When an ordered monolayer of the thiol C11H24S (R-SH → RS* + ½ H2, R = undecyl) on clean Cu(111) single-crystal surface (packing density 5.21 molecules/nm², 2 per supercell) is calculated with optB88-vdW on rev-vdW-DF2 geometries (remark: not checked against measurements; noisy by about 0.05 eV), the bare-surface work function Φ_0 is 5.09 eV.